{"formula": "a-InGaZnO4 obtained at a quenching rate of 270 K ps⁻¹", "case": "O atom (bonded to 2 In and 1 Zn; 3.36 Å from the defect) at an O vacancy (charge 0; the missing O was bonded to 1 In, 1 Ga and 2 Zn; nearest metals Zn at 1.8 Å, Ga at 1.9 Å, In at 2.0 Å, Zn at 2.5 Å and Zn at 3.7 Å)", "xc": "HSE06 on r2SCAN geometries", "remark": "such values missed their lab check; a learned potential made the glass", "C_Q (e²qQ/h) of ¹⁷O [MHz]": 5.86}